Simulation summary

Crystal; Case; Method; Remark; Energy of the parent bulk crystal relative to the bulk monoclinic (P21/c) phase [meV per cation]
freestanding (011)-oriented ZrO2 thin film 6 cation layers thick, cut from the ferroelectric orthorhombic Pca2_1 phase; polar axis ∥ c, adsorbate-free; PBEsol on r2SCAN+rVV10 geometries; not checked against measurements; 52.3
substrate-free Hf0.5Zr0.5O2 film 8 cation layers thick, cut parallel to the (100) plane of the tetragonal P42/nmc crystal; 3.6 × 3.6 × 5.2 Å cell setting, Hf/Zr ordered in alternate layers, 1 excess O bound as peroxide per 37 Å² of each surface; LDA on r2SCAN+rVV10 geometries; not checked against measurements; 84.5